First-principles data

Q: What does LAK on r²SCAN geometries give for an O atom (bonded to 2 Ga and 1 Zn; 3.39 Å from the defect) at an O vacancy holding two H (charge +2; as one H on metal and a hydroxyl; the missing O was bonded to 3 In and 1 Zn; nearest metals In at 2.0 Å, In at 2.3 Å, In at 2.4 Å, Zn at 2.4 Å and Zn at 3.0 Å) in a-InGaZnO4 (remark: such values missed their lab check; a learned potential made the glass)?
A: The ¹⁷O quadrupolar coupling constant C_Q is 4.31 MHz.